formula	space group	system	method	remark	result	experimental value
Ir3PtAl4	P4/mmm	neutral Al-on-Pt antisite defect, 32-atom simulation cell	HSE06 hybrid DFT	-	density of states within about 0.4 eV of the Fermi energy 0.189 states/eV per atom	-
Ca9Mg9Pd16Au2Si18	C2/m	well-separated dopants	HSE06 hybrid DFT	-	density of states within about 0.4 eV of the Fermi energy 0.342 states/eV per atom	-
VRh6Al	P4/mmm	neutral H at an interstitial site, 32-atom simulation cell	DFT-LDA	-	density of states within about 0.4 eV of the Fermi energy 0.799 states/eV per atom	-
manganese ditelluride (MnTe2)	P-3m1	-	rVV10	-	density of states within about 0.4 eV of the Fermi energy 0.649 states/eV per atom; spin polarization around the Fermi energy 0.00 %; maximum spin magnetic moment on a single atom 3.319 μB	MnTe2 (cubic, Pa-3): ordered moment = 5 μB (for Mn, 4.2 K)
CrZn6	I4/mmm	Al incorporated on the Zn sublattice (site 1 of 2), 1 in every 24 substituted	HSE06 hybrid DFT	-	density of states within about 0.4 eV of the Fermi energy 0.253 states/eV per atom; spin polarization around the Fermi energy -3.67 %; total spin magnetic moment of the cell 0.302 μB; maximum spin magnetic moment on a single atom 3.357 μB	-
Pd5Al6	C2/m	neutral vacant Pd site (site 1 of 3), 33-atom simulation cell	MS0	-	density of states within about 0.4 eV of the Fermi energy 0.291 states/eV per atom	-
CaRh2GeP	I4mm	-	r2SCAN meta-GGA	-	density of states within about 0.4 eV of the Fermi energy 0.470 states/eV per atom	-
Y2IrGa3	P63/mmc	Al substituting for Ga, 1 in 18	HSE06 hybrid DFT	-	density of states within about 0.4 eV of the Fermi energy 0.234 states/eV per atom	-
MgLaIr2Ge2	P-3m1	Zr incorporated on the La sublattice, 1 in every 6 substituted	r2SCAN meta-GGA	-	density of states within about 0.4 eV of the Fermi energy 0.586 states/eV per atom	-
Ti8N4O	P-4m2	-	HSE12s	-	density of states within about 0.4 eV of the Fermi energy 0.438 states/eV per atom	-
Mg9LaY2	C2/m	neutral Mg vacancy (site 2 of 3), 36-atom cell	r2SCAN meta-GGA	-	density of states within about 0.4 eV of the Fermi energy 0.839 states/eV per atom	-
Ag6SnSb	P4/mmm	Pb substituting for Sn, 1 in 4	r2SCAN meta-GGA	doubtful	density of states within about 0.4 eV of the Fermi energy 0.262 states/eV per atom	-